Calculated properties

Q: What does HISS give for the Au4InGa2(10-11) surface (R-3m, rhombohedral) (7.3 Å thick film) (remark: doubtful: it includes the strain energy of another functional's geometry)?
A: The surface energy σ is 0.54 J/m².

Q: What does PBEsol give for In3Ga2Sn2 (C2/m)?
A: The average volume per atom is 23.7 A^3/atom.